{"formula": "FeRh2Si", "sg": "I4/mmm", "xc": "r2SCAN", "colour CIELAB (L*)": 77, "colour CIELAB (a*)": -2, "colour CIELAB (b*)": -5, "colour CIELAB (C*)": 5}